Computed values

titanium substituted for nickel at the (111) twin boundary in MnP-structured NiSi, replacing Ni at the most compressed boundary site, coverage of one solute atom per 1.14 nm² / r2SCAN (remark: not checked against measurements) / segregation energy from a substitutional site in bulk NiSi (negative if bound): 0.30 eV